transition-state theory on HSE06-D3(BJ)//r2SCAN+rVV10 run on (111) face of silicon capped with chlorine atoms, reaction H2(g) + Cl* → H* + HCl(g) (exchange with a surface group; the two bonds swap partners) at a surface Si atom, 1.15 nm² cell (remark: not checked against measurements; a higher saddle may lie on the way) finished: log10 of the rate of crossing the barrier in s⁻¹ (from the gas at 1 Torr, per free site, 400 °C) = -12.9, log10 of the rate of crossing the barrier in s⁻¹ (from the gas at 1 Torr, per free site, 600 °C) = -9.0, log10 of the rate of crossing the barrier in s⁻¹ (from the gas at 1 Torr, per free site, 800 °C) = -6.6, log10 of the rate of crossing the barrier in s⁻¹ (from the gas at 1 Torr, per free site, 1000 °C) = -4.9
transition-state theory on rev-vdW-DF2//r2SCAN+rVV10 run on α-cristobalite SiO2(101) surface with a single-silanol density of 4.9 nm⁻², reaction O-SiMe3* + BCl3 → O-BCl2* + SiMe3Cl (inhibitor's displacement; following O-H* + SiMe3(NMe2) → O-SiMe3* + HNMe2; the grafted Si is bonded to one O of the surface), 1.63 nm² cell (remark: not checked against measurements) finished: log10 of the rate of crossing the barrier in s⁻¹ (from the gas at 1 Torr, per free site, 100 °C) = -18.8, log10 of the rate of crossing the barrier in s⁻¹ (from the gas at 1 Torr, per free site, 200 °C) = -15.0, log10 of the rate of crossing the barrier in s⁻¹ (from the gas at 1 Torr, per free site, 300 °C) = -12.5, log10 of the rate of crossing the barrier in s⁻¹ (from the gas at 1 Torr, per free site, 400 °C) = -10.7, log10 of the rate constant of crossing the barrier in s⁻¹ (from the adsorbed state, 100 °C) = -13.4, log10 of the rate constant of crossing the barrier in s⁻¹ (from the adsorbed state, 200 °C) = -8.2